{"formula": "reaction Si(CH3)(N(C(CH3)(NCH3))(CH3))* → SiN(C(CH3)(NCH3))(CH3)* + CH3* on Cu(111)", "xc": "r2SCAN+rVV10//rev-vdW-DF2", "remark": "not checked against measurements", "reaction energy for separately adsorbed reactants and products [eV]": 0.77}
{"formula": "reaction CHOH* → CH* + OH* on Si-terminated PtSi(011) (axes b < a < c)", "xc": "optB88-vdW//rev-vdW-DF2", "remark": "not checked against measurements; the surface itself rearranges", "reaction energy for separately adsorbed reactants and products [eV]": -1.04}
{"formula": "hydrogen-passivated Si(100)-2×1 surface with one hydrogen atom on each dimer atom", "case": "etch step (*Si)2(*SiH)SiH + I(g) → (*Si)2(*SiH)Si• + HI(g) (I• taking H), 1.18 nm² supercell", "xc": "RPBE//r2SCAN+rVV10", "remark": "not checked against measurements; without the halogen atom's spin-orbit coupling", "ΣE(isolated products) − ΣE(isolated reactants) [eV]": 0.03}
{"formula": "reaction MoOCl4* + H* → MoOCl3* + HCl* on the Mo(321) surface", "xc": "rev-vdW-DF2", "remark": "this method puts whole depositions too far uphill", "reaction energy for separately adsorbed reactants and products [eV]": 1.14}
{"formula": "surface decomposition of CH2CHCH2* to CH2CCH2* + H* on the Al termination of θ-CuAl2(001)", "xc": "optB88-vdW//rev-vdW-DF2", "remark": "not checked against measurements", "reaction energy for separately adsorbed reactants and products [eV]": 0.37}
{"formula": "*CH3NC → *CH2NC + *H on the Al/Rh-terminated RhAl(110) facet", "xc": "optB88-vdW//rev-vdW-DF2", "remark": "not checked against measurements", "reaction energy for separately adsorbed reactants and products [eV]": 0.71}
{"formula": "borophosphosilicate glass with three B and two P to 14 Si (modelled as Si28B6P4O75)", "case": "reaction Si-O + HF → Si-F + H-O of one molecule with one Si-O bond, at one 1.6 Å bond picked for a low transition state, with the attacked Si bonded to 4 O, and the leaving O to 2 Si at an angle of 138° to the bond", "xc": "rev-vdW-DF2 on r2SCAN+rVV10 geometries", "remark": "the same calculation in r2SCAN+rVV10 missed its lab check on reaction energies; the glass is a bond-switching model", "reaction energy ΔE referenced to the isolated molecule and the bare glass, negative if favorable [eV]": -0.20}
{"formula": "reaction iPr-dad* → 2 CH3CH(CH3)NCH* on Al/Co-terminated CoAl(110)", "case": "iPr-dad: 1,4-diisopropyl-1,4-diazabutadiene", "xc": "optB88-vdW//rev-vdW-DF2", "remark": "not checked against measurements", "reaction energy for separately adsorbed reactants and products [eV]": -0.53}
{"formula": "amorphous HfO2 with 6.7 OH per 100 Å² of surface", "case": "reaction O-H* + Hf(NEtMe)4 → O-Hf(NEtMe)3* + HNEtMe (Hf(NEtMe)4 = tetrakis(ethylmethylamido)hafnium) at a full inhibitor layer of (dimethylamino)trimethylsilane (bound by SiMe3(NMe2) + H* → SiC3H9* + C2H7N; 2.5 per nm²), 1.19 nm² surface unit cell", "xc": "HSE06-D3(BJ)//r2SCAN+rVV10", "remark": "not checked against measurements; a surface atom is drawn up, over an unknown barrier; one patch of a glass that a learned potential made; other bonds change too", "ΔEr for non-interacting reactants going to non-interacting products [eV]": 0.50}
{"formula": "the reaction Ti(CH3)Cl3* + SiCl3* → Ti(CH3)Cl2* + SiCl4* on Si-terminated C54-TiSi2(111)", "xc": "r2SCAN+rVV10//rev-vdW-DF2", "remark": "this method puts whole depositions too far uphill; a pose that displaces a surface atom is lower", "reaction energy for separately adsorbed reactants and products [eV]": 0.88}
{"formula": "clean (100) surface of NiO", "case": "etch step HBr(g) → Br (on 1 Ni) + H (on 1 O) (HBr splitting its H-Br bond, starting over Ni and O), surface unit cell of 1.38 nm²", "xc": "r2SCAN+rVV10", "remark": "not checked against measurements; no Hubbard U", "E(product) − E(separated reactants) [eV]": -1.43}
{"formula": "reaction CoCp(CO)* → Co(Cp)* + CO* on Co(0001)", "xc": "optB88-vdW//rev-vdW-DF2", "remark": "this method puts whole depositions too far uphill", "reaction energy for separately adsorbed reactants and products [eV]": 0.16}
{"formula": "H atom transfer from adsorbed SiH3N(CH3)2 to the Si-terminated TaSi2(10-12) surface, leaving SiH2N(CH3)2*", "xc": "r2SCAN+rVV10//rev-vdW-DF2", "remark": "not checked against measurements", "reaction energy for separately adsorbed reactants and products [eV]": -0.51}
{"formula": "reaction Ru(PhEt)(chd)* + O* → Ru(PhEt)* + cyclo[CH(O)CH2CH2CHCHCH]* on Ru(10-15)", "case": "PhEt: ethylbenzene, chd: 1,3-cyclohexadiene", "xc": "optB88-vdW//rev-vdW-DF2", "remark": "this method puts whole depositions too far uphill; a bond is so stretched that an adsorbate may be little more than its pieces", "reaction energy for separately adsorbed reactants and products [eV]": 0.45}
{"formula": "reaction ScCp2Cl* + H* → ScCpCl* + CpH* on Al/Sc-terminated Al3Sc(111)", "xc": "rev-vdW-DF2", "remark": "this method puts whole depositions too far uphill", "reaction energy for separately adsorbed reactants and products [eV]": 0.05}
{"formula": "amorphous InGaZnO4 with 6.9 OH per nm²", "case": "reaction O-H* + HfCl4 → O-HfCl3* + HCl at a full inhibitor layer of (dimethylamino)trimethylsilane (bound by SiMe3(NMe2) + H* → SiC3H9* + C2H7N; 3.4 per nm²), 1.16 nm² cell", "xc": "ωB97M-V//r2SCAN+rVV10", "remark": "not checked against measurements; a product has no bond to the surface, and might desorb; a surface atom is drawn up, over an unknown barrier; one patch of a glass that a learned potential made; the slab has a lower form", "ΔEr for non-interacting reactants going to non-interacting products [eV]": 1.10}
{"formula": "a-Si3N4 with 4.3 NH2/nm² and 4.3 NH/nm²", "case": "reaction CoCp(CO)2 → CoC7H5O2* (in which the surface's Si-N bond parts; CoCp(CO)2 = dicarbonyl(cyclopentadienyl)cobalt), 1.16 nm² surface unit cell", "xc": "HSE06-D3(BJ)//r2SCAN+rVV10", "remark": "not checked against measurements; its edge-sharing tetrahedra may be unusually reactive; one patch of a glass that a learned potential made; the slab has a lower form", "ΔE_rxn (separated reactants → adsorbed products, surface annealed) [eV]": -0.82}
{"formula": "the reaction AlH2Cl* → AlH2* + Cl* on W(110)", "xc": "optB88-vdW//rev-vdW-DF2", "remark": "this method puts whole depositions too far uphill", "reaction energy for separately adsorbed reactants and products [eV]": 0.06}
{"formula": "chlorine-passivated (2×1) reconstruction of the germanium (001) surface, outside the reaction site", "case": "reaction BH3(g) → BH2* + H* (dissociative adsorption) at the two atoms of one dimer (bare Ge and bare Ge), surface cell area 2.56 nm²", "xc": "r2SCAN+rVV10", "remark": "not checked against measurements; other bonds change too", "energy of the product relative to the separated reactants [eV]": -1.71}
{"formula": "formation of TiCl3* and an adsorbed nitrogen atom from TiNCl3* on nitrogen/titanium-terminated TiN(100)", "xc": "RPBE//rev-vdW-DF2", "remark": "this method puts whole depositions too far uphill", "reaction energy for separately adsorbed reactants and products [eV]": 2.46}
{"formula": "H atom transfer from adsorbed CH3N(CH2)CCH2 to the Si-terminated NiSi2(111) surface, leaving CH2CN(CH2)CH2*", "xc": "RPBE//rev-vdW-DF2", "remark": "not checked against measurements", "reaction energy for separately adsorbed reactants and products [eV]": 0.08}
{"formula": "the reaction CH3NCH2* → CH3NCH* + H* on Al-terminated RuAl(100)", "xc": "RPBE//rev-vdW-DF2", "remark": "not checked against measurements", "reaction energy for separately adsorbed reactants and products [eV]": -0.02}
{"formula": "m-ZrO2(-111) hydroxylated with 4.5 bridging OH nm⁻²", "case": "reaction [C4H10O3P]H* + MoO2Cl2 → [C4H10O3P]MoO2Cl* + HCl at a full inhibitor layer of butylphosphonic acid (bound by BuPO3H2 + OH* → PC4H10O3* + H2O; 4.5 per nm²), 1.33 nm² surface unit cell", "xc": "optB88-vdW//r2SCAN+rVV10", "remark": "not checked against measurements; a chelated product may be lower; the reference layer relaxed to a lower form", "reaction energy before product desorption, relative to the separated reactants [eV]": -0.39}
{"formula": "Si0.5Ge0.5(100)-(2×1) slab with every dimer atom bonded to a single H", "case": "etch step (*Ge)2(*GeH)SiH + F2(g) → (*Ge)2SiHF + *GeHF (F2 breaking the Si-Ge dimer bond), four-coordinate silicon site, initial bond distances 1.49 Å to hydrogen and 2.38, 2.39 and 2.44 Å to germanium, 1.22 nm² cell", "xc": "RPBE//r2SCAN+rVV10", "remark": "not checked against measurements; one random arrangement of the alloy", "E(product) − E(separated reactants) [eV]": -6.18, "best-site reaction energy, ΔEr, with the separated reactants as the zero of energy [eV]": -6.31}